Calculated properties

Task: estimate the SG4 result for the (010) facet of Hg2CdS2Se [Cmc21] (slab thickness = 3.6 Å).
Answer: conduction band minimum below the vacuum level 4.09 eV

Q: What does HSE06 give for low-pressure Mg3BN3?
A: The computed largest spacing between adjacent energy levels near the Fermi level is 2.513 eV and the computed electronic gap between occupied and empty levels is 2.513 eV.

Task: estimate the r2SCAN result for the (10-10) surface of delafossite AgAlO2 [R-3m] (6.7 Å film).
Answer: surface formation energy 2.65 J m⁻²

Q: What does r2SCAN give for KRb2Tl3I6 (potassium rubidium thallium iodide) [C2/m] (remark: doubtful)?
A: The directionally averaged hole effective mass (harmonic mean) is 1.289 m_0.

Task: estimate the r2SCAN result for the Zr-Ti-Ir compound Zr5TiIr2 [P-4m2].
Answer: formation energy -0.48 eV/atom

Task: estimate the SOGGA result for Al replacing Mo (Al_Mo) in CrV2MoO6 (chromium vanadium molybdenum oxide) [R3] (site fraction 1/4) (remark: not the ground state; doubtful).
Answer: net spin magnetisation per cell 19 μB and maximum local spin moment 2.649 μB

Task: estimate the TM result for a neutral K monovacancy (VK) (9-fold site) in KTaS5 (potassium tantalum sulfide) [P21/c] (relative to the pure elements, supercell of 56 atoms) (remark: doubtful: it includes the strain energy of another functional's geometry).
Answer: E_form 3.66 eV

Task: estimate the LAK result for K2CuCoH6 (potassium copper cobalt hydride) [P-3m1].
Answer: computed band gap 1.65 eV

Q: What does TM give for the (110) surface of Ru2IrSi3 [P4/mmm] (10.4 Å film) (remark: doubtful: it includes the strain energy of another functional's geometry)?
A: The surface formation energy is 1.42 J m⁻².

Task: estimate the WC result for a neutral Pd monovacancy (VPd) (5-fold site) in La-Pd-In-Sn compound La2Pd3InSn4 [P-4m2] (supercell of 30 atoms).
Answer: electronic DOS in a window of about ±0.4 eV centered on the Fermi energy 0.465 states/eV per atom

Task: estimate the optPBE-vdW result for Ag5Cu4 [Fmmm].
Answer: electronic DOS in a window of about ±0.2 eV centered on the Fermi energy 0.277 states/eV per atom

Task: estimate the PBEsol result for TaSc4PN4 [Immm].
Answer: formation energy -1.69 eV/atom

Q: What does HSE12 give for a neutral Sn monovacancy (VSn) in Zr6Sn2O (zirconium tin oxide) [P4/mnc] (supercell of 36 atoms)?
A: The electronic DOS in a window of about ±0.4 eV centered on the Fermi energy is 0.511 states/eV per atom.

Q: What does rVV10 give for Sb replacing Se (SbSe) (site 1 of 9) in Hf5Se9Te [P3m1] (site fraction 1/27)?
A: The substitutional energy is 2.54 eV.

Q: What does HISS give for a neutral Si interstitial in SrRh4Si3 [P4/mmm] (32-atom cell)?
A: The electronic DOS in a window of about ±0.4 eV centered on the Fermi energy is 0.259 states/eV per atom.

Task: estimate the r2SCAN+SOC result for Hf6Sb2As [P-62m].
Answer: electronic DOS in a window of about ±0.2 eV centered on the Fermi energy 0.768 states/eV per atom